Ti4CoRh (P4/mmm) / SevenNet-0 (machine-learned potential) / volume: 15.0 A^3/atom
Co-Ni compound CoNi (Pnma, #62), (100) facet, slab thickness = 8.5 Å / r2SCAN+rVV10 / electronic density of states near the Fermi level (within about 0.2 eV): 0.755 states/eV per atom / spin polarisation of the electronic states near the Fermi level: -65.12 % / largest single-site spin moment (m_max): 2.111 μB
magnesium cadmium telluride (MgCd₇Te₈) (I-42m, #121), Al on the Cd site (Al_Cd) (site 3 of 3), site fraction 1/14 / DFT-PBEsol / calculated width of the largest electronic gap close to EF: 0.780 eV / calculated E_LUMO − E_HOMO: 0.000 eV
Hg₃Cd₃SeTe₅ (P1, #1) / PBEsol+D3 / calculated E_LUMO − E_HOMO: 0.000 eV
auricupride (Cu₃Au), Sb on the Au site (Sb_Au), site fraction 1/8 / r2SCAN+rVV10 / electronic density of states near the Fermi level (within about 0.4 eV): 0.281 states/eV per atom
Al₄In₂P₅Sb (Cm, #8), neutral H at an interstitial site (Hᵢ), 36-atom supercell, referenced to the pure elements / DFT-HSE06 (remark: doubtful: it includes the strain energy of another functional's geometry) / defect formation enthalpy ΔHf: 2.11 eV
AgZnRh₄Sc₂B (I4mm, #107) / DFT-PBEsol / B0: 175 GPa
Ni-Pd-Al-Pb compound Ni₃PdAl₄Pb₄ (P-43m, #215) / EAM (force field) / max. Γ phonon freq. (computed cell): 182.8 cm⁻¹ / energy relative to the composition-weighted average of NiAlPb and PdAlPb in their F-43m forms: 2.033 meV atom⁻¹
InAgSbS₄ (Imma, #74), P on the S site (P_S) (next to 1 Ag, 1 In and 2 Sb), site fraction 1/16 / DFT-r2SCAN / electronic density of states near the Fermi level (within about 0.4 eV): 0.267 states/eV per atom
Ta-W-Ir compound Ta₃WIr₄ (Pmmm, #47), Ag on the Ir site (Ag_Ir) (next to 4 Ir and 8 Ta), site fraction 1/16 / DFT-r2SCAN / electronic density of states near the Fermi level (within about 0.4 eV): 0.578 states/eV per atom
InSeO₃F (P2₁/m, #11), (010) facet, slab thickness = 10.2 Å / TM / ionization potential (IP): 6.96 eV
nickel copper selenide (Ni₄CuSe₈) (F-43m, #216), (001) facet, slab thickness = 14.8 Å / DFT (LDA) / WF: 5.34 eV
Pb₅S₃Te₂ (R-3m, #166), (010) facet, slab thickness = 4.3 Å / DFT-r2SCAN / calculated minimum direct band gap: 1.670 eV
barium indium oxide (Ba₂In₂O₅) (Pmm2, #25), Cd on the In site (Cd_In) (6-fold site), doped with 25% cadmium / DFT-r2SCAN (remark: doubtful) / total spin magnetic moment of the cell: 0.375 μB / largest single-site spin moment (m_max): 0.084 μB
Ta-Nb-Mo compound Ta₂NbMo₈ (C2/m, #12), (100) facet, slab thickness = 7.8 Å / HSE12s / electronic density of states near the Fermi level (within about 0.2 eV): 0.899 states/eV per atom
Ti6Co2NiPd3 (Cmmm) / HSE12 (remark: doubtful: the cell and its end members may not have kept one structure) / energy relative to the composition-weighted average of Ti₂CoPd and Ti₂NiPd in their P4/mmm forms: 0.832 meV atom⁻¹